Crystal & Symmetry & Case & Method & Remark & Result \\
\hline
ordered Hf0.5Zr0.5O2 & Pc & Au_Hf defect, M_tot = 0 μ_B at q = -3, M_tot = 1 μ_B at q = -4 & DD-r2SCAN & it has rearranged away from the named sites; one charge is never the lowest (negative U); the host also self-traps holes; such values missed their lab check & spectral width of the emission at T = 0 K (h⁺ capture, initial q = -4) 0.46 eV \\
Si-N bond breaking by 2 HF (aqueous, Si3N4 cluster model Si(NH2)(OH)2-NHSiH3) & - & extra explicit H2O: 3, etchant: 1 mol/L, preassociated, mechanism: associative & LC-ωPBE-D3(BJ)/SMD//B3LYP-D4 & this method missed its lab check; the change with temperature is unreliable; probably overstates the barrier, as another protonated group would leave first; ωB97M-V's Si-N barriers are far below those from measured etch rates & log10 of the Eyring rate constant per bond (s⁻¹) at 80 °C and 1 M preassociated etchant 8.0 \\